Calculated properties

[r²SCAN] TiSi2 (titanium disilicide) in Cmcm, (110) facet, C49 structure, axes a < c < b, 17.1 Å slab, relaxed in the 1×1 cell, cut between atomic planes 0.70 Å apart, with Ti outermost on both sides, for the outermost Ti atom (remark: r2SCAN probably overstates the clean faces' magnetism): z − z_bulk (z along the outward surface normal) = -0.23 Å, lateral displacement relative to the bulk-terminated position = 0.01 Å, Bader effective charge Q = 1.18 e, minimum Ti-Si distance = 2.475 Å
[GGA-PBEsol] Ir (iridium) in Fm-3m, [1-12]-oriented step edge on the (110) face, unreconstructed, one layer high, from the vicinal (11 9 -1) surface with terraces 11.1 Å wide, for the Ir atom with 8 neighbours within 3.25 Å: displacement Δz from the ideal bulk site along the outward normal of the vicinal surface = -0.09 Å, mean signed deviation of bond lengths from their bulk values = -1.7 %, ε_d − E_F (occupied states only) = -3.13 eV
[GGA-PBEsol] Pt (platinum) in Fm-3m, open [11-2] step on the (111) surface, unreconstructed, one layer high, from the vicinal (243) surface with terraces 8.3 Å wide, for the Pt atom with 8 neighbours within 3.32 Å: displacement Δz from the ideal bulk site along the outward normal of the vicinal surface = -0.13 Å, mean signed deviation of bond lengths from their bulk values = -1.4 %, ε_d − E_F (occupied states only) = -2.74 eV
[r²SCAN] ZnSe (zinc(II) selenide) in F-43m, (111) facet, 19.6 Å slab, relaxed in the 1×1 cell, cut between atomic planes 2.45 Å apart, with Zn outermost on one side and Se on the other, on the side cut with Se outermost, for the Zn atom 0.83 Å below the outermost atom (remark: may depend on the slab's thickness): z − z_bulk (z along the outward surface normal) = 0.09 Å, lateral displacement relative to the bulk-terminated position = 0.00 Å, Bader effective charge Q = 0.79 e, minimum Zn-Se distance = 2.457 Å
[r²SCAN] InP (indium(III) phosphide) in F-43m, (100) facet, 20.7 Å slab, relaxed in the 1×1 cell, cut between atomic planes 1.48 Å apart, with P outermost on one side and In on the other, on the side cut with P outermost, for the In atom 0.44 Å below the outermost atom (remark: the clean faces are a reconstruction, which may need heat to form; may depend on the slab's thickness): z − z_bulk (z along the outward surface normal) = 0.09 Å, lateral displacement relative to the bulk-terminated position = 1.48 Å, Bader effective charge Q = 0.79 e, minimum In-P distance = 2.631 Å, atomic moment μ_at = 0.00 μB
[r²SCAN] Nb (niobium metal) in Im-3m, (111) facet, 16.2 Å slab, relaxed in the 1×1 cell, cut between atomic planes 0.95 Å apart, for the Nb atom 0.67 Å below the outermost atom (remark: r2SCAN probably overstates the clean faces' magnetism): z − z_bulk (z along the outward surface normal) = -0.09 Å, lateral displacement relative to the bulk-terminated position = 0.00 Å, Bader effective charge Q = -0.21 e, minimum Nb-Nb distance = 2.782 Å, atomic moment μ_at = 0.13 μB
[r²SCAN] MoC (molybdenum monocarbide) in P-6m2, (0001) facet, WC-type structure, 16.9 Å slab, relaxed in the 1×1 cell, cut between atomic planes 1.41 Å apart, with Mo outermost on one side and C on the other, on the side cut with Mo outermost, for the outermost Mo atom: z − z_bulk (z along the outward surface normal) = -0.03 Å, lateral displacement relative to the bulk-terminated position = 0.00 Å, Bader effective charge Q = 0.64 e, minimum Mo-C distance = 2.143 Å
[r²SCAN] Cd (cadmium metal) in P63/mmc, (0001) facet, 17.4 Å slab, relaxed in the 1×1 cell, cut between atomic planes 2.90 Å apart, for the outermost Cd atom: z − z_bulk (z along the outward surface normal) = -0.02 Å, lateral displacement relative to the bulk-terminated position = 0.00 Å, Bader effective charge Q = 0.02 e, minimum Cd-Cd distance = 2.96 Å
[GGA-PBEsol] Co (cobalt) in Fm-3m, [011]-oriented step edge on the (100) face, unreconstructed, one layer high, from the vicinal (7 -1 1) surface with terraces 8.6 Å wide, for the Co atom with 7 neighbours within 2.94 Å: displacement Δz from the ideal bulk site along the outward normal of the vicinal surface = -0.11 Å, mean signed deviation of bond lengths from their bulk values = -2.1 %, ε_d − E_F (occupied states only) = -2.05 eV, atomic moment μ_at = 1.82 μB
[GGA-PBEsol] Ta (tantalum metal) in Im-3m, kink in a step parallel to the [1-11] direction on the (110) facet, unreconstructed, from the vicinal (11 7 -2) surface with kinks 7.6 Å apart and terraces 9.0 Å wide, mean over the Ta atoms with 10 neighbours within 3.41 Å: displacement Δz from the ideal bulk site along the outward normal of the vicinal surface = -0.07 Å, mean signed deviation of bond lengths from their bulk values = -1.3 %, ε_d − E_F (occupied states only) = -1.60 eV